Computed values

According to PET-MAD-S 1.6+D3(BJ) (machine-learned potential), Cd$_2$SeS (P$\bar{4}$m2) has an excess enthalpy over a mechanical mixture of F$\bar{4}$3m CdS and F$\bar{4}$3m CdSe of 4.257 meV/atom.

At the PET-OMat-S (machine-learned potential) level, Cd4SeS3 (P-43m) shows an excess enthalpy over a mechanical mixture of F$\bar{4}$3m CdS and F$\bar{4}$3m CdSe of 4.451 meV/atom.

At the WC level, Cd$_4$Se$_3$S (P$\bar{4}$3m) (remark: doubtful: it includes the strain energy of another functional's geometry) shows an excess enthalpy over a mechanical mixture of F$\bar{4}$3m CdS and F$\bar{4}$3m CdSe of 4.048 meV/atom.